Computed values

first transition state in the aqueous oxidation of the Ge-Si bond of Ge(OH)3-SiH3 (a cluster model of SiGe) by H2O2 with NH3, 3 further explicit waters, etchant at 1 mol/L, its parts already together, multistep oxidation; at this point: Si-O forms by ωB97M-V/SMD//B3LYP-D4 -> Wiberg bond order between the central Ge and the leaving Si 0.89, IAO charge on the central Ge atom 1.31 e, intrinsic atomic orbital (IAO) charge of the departing silicon 0.45 e